DFT results

| formula | symmetry | system | method | ΔV/V0 [%] |
|---|---|---|---|---|
| Pb2TiSnO6 | P4/mmm | at 3 GPa | DFT (PBE) | -1.807 |
| trigonal Cu2CdSnO4 | P-3m1, trigonal | at 20 GPa | DFT (PBEsol) | -14.30 |
| CdZnTe2 | R3m | at 1 GPa | DFT (PBE) | -2.433 |
| tetragonal NaNbO2S | P4/mmm, tetragonal | at 20 GPa | DFT (PBEsol) | -10.66 |
| 1T-TaS2 | P-3m1 | at 8 GPa | PBE+D3(BJ) | -10.57 |
| GeSb2Se4 | I-4m2 | at 6 GPa | DFT (PBEsol) | -8.289 |
| tetragonal Pb3Ti2SiO9 | P4/mmm, tetragonal | at 7.5 GPa | DFT (PBEsol) | -3.507 |
| tetragonal Mg2CdZnO4 | P4/mmm, tetragonal | at 3 GPa | DFT (PBEsol) | -1.764 |
| trigonal NbMoN2 | P-3m1, trigonal | at 10 GPa | DFT-LDA | -2.557 |
| rhombohedral Al4As3Sb | R3m, rhombohedral | at 2 GPa | DFT (PBE) | -3.009 |
| trigonal In2AlAs2Sb | P3m1, trigonal | at 4 GPa | DFT (PBEsol) | -6.228 |
| trigonal Ti2Se2STe | P3m1, trigonal | at 8 GPa | PBE+D3(BJ) | -12.43 |
| tetragonal YLuGa2O6 | I-42m, tetragonal | at 7.5 GPa | DFT (PBE) | -3.908 |
| MgCdSn2O6 | R3 | at 16 GPa | DFT (PBE) | -9.610 |
| rhombohedral Cd2SnGeO6 | R3, rhombohedral | at 8 GPa | DFT (PBE) | -4.748 |
| trigonal PtSeTe | P3m1, trigonal | at 1 GPa | PBE+D3(BJ) | -1.312 |